TaZrCu [I4mm], (100) surface, 5.8 Å film | r2SCAN+SOC | electron work function 4.10 eV
ferroelectric NbLiO3 [R3c, no. 161], (11-20) facet, film thickness 5.1 Å | PBEsol | CBM depth below vacuum 3.05 eV; vs expt.: NbLiO3 (R3c): electron affinity 1.5 eV
AlB2N3 [P3m1], (11-20) surface, 4.1 Å film | PBEsol | γ_surf 1.91 J m⁻²
TiSSe, two-dimensional structure | PBE (remark: doubtful: the average over energy may be far from the value at the Fermi level itself, and can even change the other way) | electronic density of states near the Fermi level (within about 0.4 eV) 0.236 states/eV per atom
rhombohedral K2Sn2O3 [R-3m], Bi substituting for Sn, 1 in 8 | r2SCAN (remark: doubtful) | net μ_spin per cell 0.250 μB | largest on-site spin moment 0.076 μB
Mg3Cd [P63/mmc] | PBEsol | electronic density of states near the Fermi level (within about 0.2 eV) 0.334 states/eV per atom
ordered Al0.75In0.25As [P-43m, no. 215] | PBEsol | maximum zone-centre vibrational frequency of the computational cell 360.0 cm^-1
cubic Na2S, (111) facet, film thickness 15.1 Å | PBE+D3 | ionization energy 3.74 eV
AuCoTh [P63/mmc, no. 194] | PET-OMat-S (machine-learned potential) | formation energy per atom -0.33 eV per atom
Al3Ga2ScN6 [Cm, no. 8], neutral nitrogen vacancy (V_N) (site 3 of 6), 36-site supercell | r2SCAN+rVV10 | net μ_spin per cell 1 μB | largest on-site spin moment 0.136 μB
alpha-SnO [P4/nmm], sheet, 1 layer | r2SCAN+D3(BJ) | ionization energy 5.73 eV; vs expt.: SnO (P4/nmm): ionisation energy 4.65 eV (film, p-type, measured in air, photoelectron spectroscopy in air)
Ag4SrSb2 [R-3m, no. 166], (10-10) facet, film thickness 4.1 Å | PBEsol (remark: doubtful) | electronic density of states near the Fermi level (within about 0.2 eV) 0.378 states/eV per atom
ordered AlP0.5As0.5 [R3m, no. 160], sulfur on the phosphorus site (S_P), site fraction 1/7 | PBEsol | cell parameter a 3.933 Å | length of lattice vector c 19.28 Å | average distance from the dopant site to its 4 nearest neighbors 2.448 Å | change in average atomic volume -0.595 %
antifluorite Li2S [Fm-3m], (111) surface, 9.9 Å film | revPBE+D3(BJ) | ionization energy 4.66 eV
GeS2 [P42/nmc, no. 137], two-dimensional structure, 1 layer thick | PBE+D3(BJ) | cleavage energy Ecl 0.31 J m⁻²
ZrAsBr [P3m1, no. 156], two-dimensional structure, 2 layers thick | r2SCAN | conduction-band effective mass 1.55 m₀